Computed values

Within HSE06 (relaxed in HSE06), H_i in low-density a-InGaZnO4 (ρ = 4.75 g/cm³) (168-atom sample no. 1) (remark: a learned potential made the glass; not checked against measurements; the RPA puts such levels lower in energy) is found to have a transition level below conduction band (+1/-1, between each charge's most stable site, counting only the hydride at -1) of -0.39 eV and a transition level below conduction band (+1/-1, between each charge's most stable site) of -0.12 eV.